Calculated properties

- a-InGaZnO4 obtained at a quenching rate of 270 K ps⁻¹, O atom (of those within 4 Å) whose 1s level changes most at an O vacancy (charge 0): LAK on r2SCAN geometries (remark: such values missed their lab check; a learned potential made the glass; some sites may ionize in a larger cell; some sites aren't minima in HSE06; some sites include a lasting rearrangement of the glass) mean absolute ¹⁷O NQCC (C_Q) for the 3 sites with a first coordination shell of 2 In and 2 Zn 2.12 MHz, size of the quadrupole coupling C_Q of ¹⁷O (mean over the 4 sites where it's bonded to 3 In) 3.70 MHz, size of the quadrupole coupling C_Q of ¹⁷O (mean over the 3 sites where it's bonded to 1 In, 1 Ga and 1 Zn) 4.65 MHz